{"compound": "MgCdHgTe3", "space_group": "Cm", "method": "r2SCAN", "remark": "without LO-TO splitting", "ω_max(Γ) [1/cm]": 247}